DFT results

| Formula | Space group | System | Method | Remark | Result | observed |
|---|---|---|---|---|---|---|
| In2Ga2SSe3 | P3m1 | Zn substituting for In (next to 1 In and 3 S), 1 in 8 | HSE06 | - | calculated largest energy gap near the Fermi level 1.210 eV; calculated ε(lowest unoccupied) − ε(highest occupied) 0.000 eV | - |
| Ge2As2Te5 | P-3m1 | V substituting for Ge, 1 in 8 | HISS | - | calculated largest energy gap near the Fermi level 0.598 eV; calculated ε(lowest unoccupied) − ε(highest occupied) 0.598 eV; net μ_spin per cell 3 μ_B; largest local spin magnetic moment μ_spin 2.783 μ_B | - |
| rhombohedral Ba₂LaRuO₆ | R-3, #148 | substitutional Se impurity at the Ru site, substituted fraction x = 1/4 | TM | not the ground state; doubtful | calculated largest energy gap near the Fermi level 0.415 eV | - |
| monoclinic Ge₄₇Se | C2, #5 | - | r2SCAN | - | calculated largest energy gap near the Fermi level 0.526 eV; calculated ε(lowest unoccupied) − ε(highest occupied) 0.000 eV | - |
| In3Al2Sb5 | Cm | - | PBE0 | - | calculated largest energy gap near the Fermi level 1.544 eV; calculated ε(lowest unoccupied) − ε(highest occupied) 1.544 eV | - |
| tetragonal Cs₂NiBrCl₅ | I4mm, #107 | - | HSE06 | - | calculated largest energy gap near the Fermi level 1.577 eV; calculated ε(lowest unoccupied) − ε(highest occupied) 1.577 eV | - |
| rhombohedral Mn₂Cr₃AlSe₈ | R-3m, #166 | - | HSE12 | - | calculated largest energy gap near the Fermi level 1.457 eV; calculated ε(lowest unoccupied) − ε(highest occupied) 1.457 eV; largest local spin magnetic moment μ_spin 4.550 μ_B | - |
| AuO | I41/a | S substituting for O, 1 in 16 | TASK | - | calculated largest energy gap near the Fermi level 0.648 eV; calculated ε(lowest unoccupied) − ε(highest occupied) 0.648 eV | - |
| GaAlPSb | P3m1 | neutral Al-on-Ga antisite (site 3 of 3), 48-atom cell | HSE06 | - | calculated largest energy gap near the Fermi level 0.262 eV; calculated ε(lowest unoccupied) − ε(highest occupied) 0.262 eV | - |
| trigonal GaAlSeS | P-3m1, #164 | neutral vacant S site, 32-atom host supercell | HSE06+D3(BJ) | doubtful: the cell, or its vacuum, may be too small for this result | calculated largest energy gap near the Fermi level 1.357 eV; calculated ε(lowest unoccupied) − ε(highest occupied) 1.357 eV | - |
| rhombohedral Ba₄SSe₃ | R-3m, #166 | neutral vacant Se site (site 2 of 2), 32-atom host supercell | LDA | - | calculated largest energy gap near the Fermi level 2.071 eV; calculated ε(lowest unoccupied) − ε(highest occupied) 0.000 eV | - |
| chalcostibite CuSbS₂ | Pnma, #62 | substitutional Ru impurity at the Sb site, substituted fraction x = 1/8 | r2SCAN | - | calculated largest energy gap near the Fermi level 0.341 eV; calculated ε(lowest unoccupied) − ε(highest occupied) 0.000 eV | undoped CuSbS2 (Pnma): band gap = 1.5 eV |